Simulation summary

Formula, Space group, Case, experiment, Theory, Incompressibility [GPa]
Cu, #225, -, bulk modulus 140 GPa (fcc), DFT-PBEsol, 164
CdSc₂O₄, #160, -, -, MACE-MPA-0 (machine-learned potential), 102
TiSiO₄, #113, -, -, MACE-MPA-0 (machine-learned potential), 249
Ta₂MoZn, #225, -, -, DFT-PBEsol, 207
La₂FeAlO₆, #123, -, -, MACE-MPA-0 (machine-learned potential), 178
1T-ZrSe₂, -, -, -, r²SCAN+rVV10, 34
Fe2PtPd, I4/mmm, -, -, EAM (force field), 188
InGa₄Sb₅, #82, -, -, DFT-PBEsol, 49
In₂Sc₃N₅, #12, -, -, MACE-MPA-0 (machine-learned potential), 177
δ-MoC, -, -, -, CHGNet 0.3.0 (machine-learned potential), 316
Ga₅Sb₄Bi, #8, -, -, PET-OMat-S (machine-learned potential), 41
TiWC, P3m1, -, -, DFT-r2SCAN, 257
Te, #152, -, bulk modulus 23 GPa (measurement temperature between 1 and 300 K), DFT-r2SCAN, 17
In4S3Se3, R32, -, -, PET-MAD-S 1.6 (machine-learned potential), 72
ScRh, #221, same cell size and shape as YRh, -, DFT-PBEsol, 64
Sn6TeS2Se3, Cm, -, -, PET-OMAD-S (machine-learned potential), 30